- SO2 (Aea2), at 0.5 GPa: DD-PBE0 calculated band gap 6.8 eV
- Ag2Cu7 (Immm): DFT-r2SCAN bulk modulus 138 GPa